{"compound": "isolated system of one neutral cadmium atom and one neutral mercury atom", "system": "lowest electronic state found, classical scattering by the repulsive part of the potential, by centre-of-mass energy", "method": "scalar-relativistic PBE0", "remark": "not checked against measurements", "σ_m at 100 eV [Å²]": 5.87, "σ_m at 300 eV [Å²]": 3.81, "σ_m at 1000 eV [Å²]": 2.18, "σ_m at 3000 eV [Å²]": 1.22}
{"compound": "gaseous HOSO3", "method": "ωB97M-V//ωB97X-D3(BJ)", "remark": "not checked against measurements", "adiabatic electron affinity (AEA) [eV]": 4.74}
{"compound": "a Si dangling bond (backed by three O) near the interface of SiO2 on the polar faces of 4H-SiC", "system": "4.6 Å into the amorphous SiO2 from interface 1, the Si face, (0001), of 4H-SiC against SiO2, total charge 0, reaction: Si• + NH3 → Si-NH2 + H", "method": "r²SCAN", "remark": "one path at one site in one model; the bonds that change differ from those named; only H's modes are counted; not checked against measurements", "vibrational zero-point term in the forward activation barrier for ¹H [eV]": -0.276, "zero-point correction to the forward migration or reaction barrier for ²H [eV]": -0.196, "zero-point contribution to the barrier of the back reaction with hydrogen [eV]": 0.034, "ΔZPE‡_rev (D) [eV]": 0.024, "change in reaction energy due to zero-point energy, for hydrogen [eV]": -0.311, "zero-point vibrational energy (ZPVE) correction to the energy of reaction, deuterium case [eV]": -0.220}
{"compound": "low-density amorphous InGaZnO4 (4.75 g/cm³)", "system": "O atom (bonded to 1 In and 2 Ga; 3.45 Å from the defect) at interstitial H (charge -1; as a hydroxyl; nearest metals In at 2.5 Å, Zn at 2.5 Å, In at 2.8 Å, Ga at 2.9 Å and In at 3.0 Å)", "method": "r²SCAN", "remark": "not checked against measurements; a learned potential made the glass; metals trap two of the electrons, and in HSE06 such forms are almost never as stable as charge +1; without the cell's charged background, about 0.2 eV higher per unit of positive charge; with the core hole its sign may differ", "initial-state O 1s core-level binding energy shift relative to the O average in the defect-free film [eV]": -0.08, "change in the atom's initial-state O 1s binding energy on introducing the defect [eV]": -0.03}
{"compound": "In-Ga-Zn oxide (amorphous, 4:1:1 metal atomic ratio)", "system": "O atom (bonded to 3 In and 1 Zn; 3.37 Å from the defect) at an O vacancy holding one H (charge +1; as H on metal; the missing O was bonded to 3 In and 1 Zn; nearest metals In at 2.0 Å, In at 2.2 Å, Zn at 2.3 Å, In at 2.4 Å and Zn at 3.2 Å)", "method": "r²SCAN", "remark": "such values missed their lab check; a learned potential made the glass; the sign means little, as η is near 1", "¹⁷O quadrupolar coupling constant C_Q [MHz]": 1.75, "EFG asymmetry parameter η": 0.91}
{"compound": "gas-phase dissociative electron attachment e⁻ + WCl5(OEt) → WCl5⁻ + OEt", "method": "r2SCAN-D4//ωB97X-D3(BJ)", "remark": "not checked against measurements; a structure keeps a stray imaginary mode", "thermochemical threshold E_th(0 K) [eV]": -0.17}
{"compound": "H-terminated Si(110) except at the reaction site", "system": "reaction SiH4(g) → SiH3* + H* (dissociative adsorption) at two top atoms that surface each other across a trough (bare Si and bare Si), 1.25 nm² cell", "method": "RPBE//r2SCAN+rVV10", "remark": "r2SCAN+rVV10 missed its lab check on barriers; a barrierless path may exist", "forward reaction barrier from the adsorbed state [eV]": 0.27, "TS energy vs. separated reactants [eV]": 0.36, "reverse barrier [eV]": 2.21, "ΔE‡_overall, largest rise from any state to a subsequent one [eV]": 0.36}
{"compound": "hydroxylated monoclinic HfO2(-111), with 2.3 terminal OH and 2.3 bridging OH per nm²", "system": "band of the bend of OH bonded to Hf (mixed with the torsion of OH bonded to Hf; 2 modes per cell) at the reacting site before the step Mo(CO)6 → Mo(CO)5* + CO, 1.3 nm² cell", "method": "r2SCAN+rVV10", "remark": "such values missed their lab check in r2SCAN+rVV10; less sure, as it couples to atoms that were held", "harmonic freq. (intensity-weighted avg.) [cm-1]": 704, "harmonic wavenumber with deuterium substituted for hydrogen [cm-1]": 552}
{"compound": "an isolated pair of neutral Cr and W atoms", "system": "lowest electronic state found, relative to the separate atoms", "method": "scalar-relativistic ωB97M-V", "remark": "not checked against measurements", "interaction energy at a separation of 0.3 Å [eV]": 9825.6, "interaction energy at a separation of 0.35 Å [eV]": 6540.0, "interaction energy at a separation of 0.4 Å [eV]": 4441.6, "interaction energy at a separation of 0.45 Å [eV]": 3089.8, "interaction energy at a separation of 0.5 Å [eV]": 2208.2, "interaction energy at a separation of 0.6 Å [eV]": 1194.8}
{"compound": "α-phase In2Se3 monolayer", "system": "at +1% biaxial strain, relaxed from a polar start, fourfold metal below and sixfold above", "method": "r2SCAN+rVV10", "remark": "not checked against measurements", "valence band edge relative to the vacuum level above the top surface (at 0.30 of the distance from Γ to M) [eV]": -6.762, "E_C(Γ) − E_vac,top [eV]": -5.598}
{"compound": "the aqueous cleavage of the Ge-Ge bond of GeH(OH)2-GeH3 (a cluster model of germanium) by F⁻", "system": "3 further explicit waters, etchant at 1 mol/L, associative path", "method": "PBE0-D3(BJ)/SMD//B3LYP-D4", "remark": "this method missed its lab check; the change with temperature is unreliable; ωB97M-V's barriers for Ge and SiGe are far above those from measured etch rates", "log₁₀(k_TST/s⁻¹) per bond (80 °C, [etchant] = 1 M)": -6.1}
{"compound": "zincblende GaN with 8.33% Lu cation substitution", "system": "stress-free, one quasi-random Ga44Lu4N48 cell", "method": "LDA", "remark": "not checked against measurements", "lattice constant a [angstrom]": 4.505}